DFT results

Si: silicon with 2 O and 1 Si added, structure cc02be; PBEsol; energy from the start -0.53 eV